Simulation summary

Calculations on monoclinic MoAs2 (molybdenum diarsenide) (C2/m, #12) with PET-OMAD-S (machine-learned potential) yield a K_0 of 144 GPa.